As2 K3 Nb1 (No. 72) was studied in DFT (r2SCAN), where its volume equals 31.7 Å³/atom.

Fr7Fe2Cl11 (C2/m) was studied in r2SCAN+U+rVV10, where its largest atomic moment equals 3.55 μB, its magnetisation equals 0.00 T and its lead of parallel spins over the best other order equals -3.3 meV per magnetic atom.

Within DFT (r2SCAN), U2MoO7(PO4) (I-4m2) (remark: the magnetic order is undecided) is found to have a largest atomic moment of 0.38 μB, a magnetisation of 0.04 T, a size of the spin polarisation at Fermi level of 100 % and a lead of parallel spins over the best other order of 0.0 meV per magnetic atom.

Na1 Nb1 Se2 (No. 194) (start: r²SCAN) was studied in GW (G0W0 from r2SCAN), where its calculated band gap equals 0.99 eV.

Within a test of r2SCAN+rVV10's magnetic order (no splitting calculated), K1 O3 Os1 (No. 221) is found to have a mean altermagnetic splitting in HSE06 of 0.000 eV.

Within DFT (r2SCAN), Na2 Pd1 Te1 (No. 194) is found to have a volume of 23.4 Å³/atom.

Within GW (G0W0 from r2SCAN), Be1 O6 P2 (No. 122) is found to have a calculated band gap of 10.30 eV.

Within DFT (PBE), A15 Nb3Si is found to have a formation energy of -0.37 eV/atom.

Within hybrid DFT (HSE06), Au1 Br1 Rb2 (No. 123) is found to have a calculated least direct gap of 2.98 eV.

La2 S4 Sn1 (No. 122) was studied in r2SCAN+rVV10, where its formation energy equals -1.91 eV/atom.

Within r2SCAN+rVV10, Cs2Hg3I8 (Cm) is found to have a calculated band gap of 2.03 eV.

Ba2 Hg1 Mg1 O4 (No. 123) was studied in r2SCAN+rVV10, where its volume equals 18.0 Å³/atom.

Within DFT (r2SCAN), Li5IO6 (C2/m) is found to have a volume of 8.9 Å³/atom.

Cl4 Cs1 Li2 Tl1 (No. 97) was studied in DFT (r2SCAN), where its formation energy equals -1.83 eV/atom.

Gd1 Mn1 O4 (No. 88) was studied in DFT (PBE), where its magnetic moment equals 0.00 μB/atom.

Within GW (G0W0 from r2SCAN), Be1 Li2 O4 Ti1 (No. 7) is found to have a calculated band gap of 7.75 eV.

Within r2SCAN+rVV10, Hf1 Mg1 O4 Rb2 (No. 10) is found to have a formation energy of -2.72 eV/atom.

Within DFT (r2SCAN), Li5 N3 Ti1 (No. 44) is found to have a formation energy of -0.99 eV/atom.

B6 Rh8 Y3 (No. 69) was studied in DFT (r2SCAN), where its formation energy equals -0.79 eV/atom.

Within r2SCAN+rVV10, Cs2Be2PtSe4 (C2/m) (no spin) is found to have a density of 5.83 g/cm³ and a cohesive energy of 3.95 eV/atom.

Ca2La2InI5 (C2/m) was studied in optB86b-vdW, where its density equals 4.71 g/cm³, its energy above competing phases equals 89 meV/atom and its states at Fermi level equals 0.07 per eV per atom.

Within HSEsol, ordered Mg0.8Cd0.2Te (No. 82) is found to have a calculated least direct gap of 2.89 eV, a density of 4.24 g/cm³ and an energy above competing phases of 2 meV/atom.

In experiments on Al2 Th1 (AlB2 type, P6/mmm), the density is 6.84 g/cm³ (powder, experimental density). Al2 Th1 (No. 141) was studied in DFT (r2SCAN), where its density equals 6.71 g/cm³, its energy above competing phases equals -58 meV/atom, its cohesive energy equals 4.88 eV/atom and its states at Fermi level equals 0.10 per eV per atom.

Within DFT (PBE), SrCaGe (Pnma) is found to have a formation energy of -0.62 eV/atom.